formula	theory	remark	result
Rb2Te(111) [Fm-3m]/SrGd2O4(100) [Pnma] stack	r2SCAN+rVV10	-	W_sep 0.452 J/m^2; minimum distance across the interface d_min 2.65 Å; interface dipole Δ -0.0853 eV
C(0001) [P6_3/mmc]/CdS(111)A [F-43m] stack, fit 2	r2SCAN+rVV10	this method failed a lab check: work of separation	W_sep 0.361 J/m^2